DFT results

DFT (r2SCAN) predicts that Sc6IrAu5 [Cmmm] has a L* (CIELAB colour) of 67, a CIELAB red-green coordinate a* of 14, a b* value of 16 and a CIELAB chroma C* of 21.
DFT (r2SCAN) gives Ba4SnP [P4/mmm] a L* (CIELAB colour) of 64, a CIELAB red-green coordinate a* of 1, a b* value of -4 and a CIELAB chroma C* of 4.
DFT (r2SCAN) gives Ba3GaSb2O9 [P-3m1] a L* (CIELAB colour) of 27, a CIELAB red-green coordinate a* of 11, a b* value of -10 and a CIELAB chroma C* of 15.
DFT (r2SCAN) gives MgZrCuZn [F-43m] a L* (CIELAB colour) of 76, a CIELAB red-green coordinate a* of 4, a b* value of -3 and a CIELAB chroma C* of 5.
DFT (r2SCAN) gives CrPd3Pt4 [I4/mmm] a L* (CIELAB colour) of 88, a CIELAB red-green coordinate a* of 0.00, a b* value of 4 and a CIELAB chroma C* of 4.
DFT (r2SCAN) predicts that TaNb6Ir [Cmmm] has a L* (CIELAB colour) of 84, a CIELAB red-green coordinate a* of -1, a b* value of 6 and a CIELAB chroma C* of 6.
DFT (r2SCAN) gives Ni2Cu [Immm] a L* (CIELAB colour) of 85, a CIELAB red-green coordinate a* of 1, a b* value of 4 and a CIELAB chroma C* of 4.
DFT (r2SCAN) predicts that ordered Nb3Ga0.5Al0.5 [Pm-3] has a L* (CIELAB colour) of 81, a CIELAB red-green coordinate a* of 1, a b* value of 4 and a CIELAB chroma C* of 4.